Computed values

When hole transport in BaClN3 (P21/m) is calculated with HSE06 + spin-orbit coupling (remark: The holes are so heavy that they may hop rather than move in bands, which the calculation assumes), the Seebeck coefficient at 900 K and a carrier concentration of 1e+18 cm⁻³ is 855 μV/K, the Seebeck coefficient at 900 K and a carrier concentration of 1e+19 cm⁻³ is 656 μV/K, the Seebeck coefficient at 900 K and a carrier concentration of 1e+20 cm⁻³ is 458 μV/K and the Seebeck coefficient at 900 K and a carrier concentration of 1e+21 cm⁻³ is 258 μV/K. When BeCdGe2P4 (I-4) (600 K) is calculated with r2SCAN, the frequency at 50% cumulative lattice thermal conductivity for 100 nm grains is 65 cm⁻¹ and the frequency at 90% cumulative lattice thermal conductivity for 100 nm grains is 151 cm⁻¹. When Cu2Se2SiTe2Zn (C2) is calculated with r2SCAN (remark: without LO-TO splitting), the ω_max(Γ) is 378 cm⁻¹. When C8H18ClLiN2O4 (Fdd2) is calculated with r2SCAN+rVV10, the average on-site IFC (Li) is 87 N/m, the average on-site IFC (C) is 858 N/m, the average on-site IFC (O) is 428 N/m, the average on-site IFC (N) is 854 N/m, the average on-site IFC (H) is 230 N/m and the average on-site IFC (Cl) is 23 N/m.